DFT results

InGaZnO4 (amorphous, low density, 4.75 g/cm³), In atom (bonded to 4 O; 3.99 Å from the defect) at interstitial H (charge -1; as H on metal; nearest metals Zn at 1.7 Å, In at 2.1 Å, Zn at 2.9 Å, In at 2.9 Å and Ga at 3.3 Å) by r2SCAN (remark: not checked against measurements; a learned potential made the glass; usually not the lowest form at this charge; without the cell's charged background, about 0.2 eV higher per unit of positive charge; with the core hole its sign may differ) → initial-state In 1s core-level binding energy shift relative to the In average in the defect-free film 0.17 eV, In 1s binding energy shift without final-state effects, relative to the same atom in the absence of the defect -0.06 eV